First-principles data

According to r2SCAN-D4/SMD//B3LYP-D4 with no outer waters, the aqueous conversion of [Mn(C3H4N2)(OH)(H2O)4]⁺ (octahedral, sextet, ligand bound by 1 ring N, protonated at ring N) to [Mn(C3H3N2)(H2O)5]⁺ (octahedral, sextet, ligand bound by 1 ring N) (balanced by liquid water; ligand, in any protonation state: pyrazole) (remark: not checked against measurements) has a standard-state Gibbs free energy change (25 °C) of 3.2 kJ mol⁻¹.

At the DFT-PBEsol level, tetragonal (P42/nmc) Hf0.5Zr0.5O2 doped with 25 at.% Ge (cation basis) (zero stress, one Hf12Zr12Ge8O64 special quasirandom structure (SQS)) (remark: the same calculation in r2SCAN+rVV10 missed its lab check; the tetragonal cell is distorted, and is tetragonal only on average; the cell is held, and may deform if free) shows a mean static k value at fixed strain of 30.8, a lowest principal clamped static permittivity ε^S of 18.6, an intermediate principal clamped static permittivity ε^S of 32.1 and a greatest principal value of the static relative permittivity tensor at zero strain change of 41.9.

According to r2SCAN-D4//ωB97X-D3(BJ), the gas-phase dissociative ionization e⁻ + n-C3F7OCH3 → CF3CF2CF2OCH2 + H⁺ + 2 e⁻ (parent molecule: heptafluoropropyl methyl ether) has a thermochemical threshold at 0 K of 17.67 eV.

According to transition-state theory on PBEsol, isolated Ir(ads) on biaxially strained Rh(111) (ε = −1.5%, compressive) (remark: not checked against measurements; functionals disagree on its spin) has a hopping rate per path in the easiest direction at 25 °C of 3.3e+08 s⁻¹, a hopping rate per path in the easiest direction at 100 °C of 1.9e+09 s⁻¹, a hopping rate per path in the easiest direction at 250 °C of 1.3e+10 s⁻¹ and a hopping rate per path in the easiest direction at 400 °C of 4e+10 s⁻¹.

According to rev-vdW-DF2//r2SCAN+rVV10, the etch step (*N)3Si(NH2) + HF(g) → (*N)3SiF + NH3(g) (HF replacing NH2) on a-Si3N4 with 4.3 NH2/nm² and 4.3 NH/nm² (at the Si atom initially coordinated to four N atoms at 1.72, 1.75, 1.77 and 1.77 Å, breaking the 1.72 Å bond, 1.16 nm² supercell) (remark: not checked against measurements; one patch of a glass that a learned potential made; one site of one small amorphous model; the surface is metastable, as it has a lower form) has an initial-state adsorption energy E_ad (negative for binding) of -0.97 eV.

At the HSE06 on r2SCAN geometries level, an In atom (bonded to 5 O and 1 H; to 6 O without the defect; 2.28 Å from the defect) at an O vacancy holding two H (charge +2; as one H on metal and a hydroxyl; the missing O was bonded to 2 In, 1 Ga and 1 Zn; nearest metals Ga at 1.7 Å, Zn at 2.2 Å, In at 2.3 Å, In at 2.3 Å and In at 3.7 Å) in non-crystalline InGaZnO4 formed by cooling at 270 kelvin per picosecond (remark: such values missed their lab check, which had only other elements; a learned potential made the glass) shows a ¹¹⁵In NQCC (C_Q) of 210 MHz.

At the binary-encounter-Bethe (BEB) theory on Hartree-Fock orbitals with an ωB97M-V threshold level, gaseous MoSF2 (name: difluorosulfidomolybdenum) (remark: not checked against measurements; Hartree-Fock's electronic state may differ from DFT's) shows a peak electron-impact total ionization cross section (TICS) of 8.92 Å² and an electron energy at the peak of the ionisation cross section of 88 eV.

At the LC-ωPBE-D3(BJ)/SMD//B3LYP-D4 level, the aqueous cleavage of the Si-N bond of Si(NH2)F2-NHSiH3 (a cluster model of silicon nitride) by HF (3 further explicit waters, etchant at 1 mol/L, associative path) (remark: this method missed its lab check) shows a free energy of adduct intermediate IM3 with respect to the isolated reactants at 25 °C of -81.3 kJ mol⁻¹, a ΔG(TS4) vs. separated reactants (Si–N cleavage, 25 °C) of -46.9 kJ mol⁻¹ and a G_rel of the product complex (25 °C, reference: infinitely separated reactants) of -70.6 kJ mol⁻¹.